{"compound": "Nb6FeRu", "space_group": "Pm-3", "method": "DFT-PBEsol", "lowest optical phonon frequency at Γ (imaginary shown as negative) [cm⁻¹]": 122.0}
{"compound": "Nb₂TaC", "space_group": "Cmmm", "method": "PET-OMat-S (machine-learned potential)", "lowest optical phonon frequency at Γ (imaginary shown as negative) [cm⁻¹]": 85.72}
{"compound": "C₂₀H₁₄N₂S₆", "space_group": "P2₁/c", "system": "under an applied pressure of 1.5 GPa", "method": "rVV10", "lowest optical phonon frequency at Γ (imaginary shown as negative) [cm⁻¹]": 38.19}
{"compound": "Ca2Co3Au", "space_group": "R-3m", "method": "r2SCAN+rVV10", "lowest optical phonon frequency at Γ (imaginary shown as negative) [cm⁻¹]": 114.4}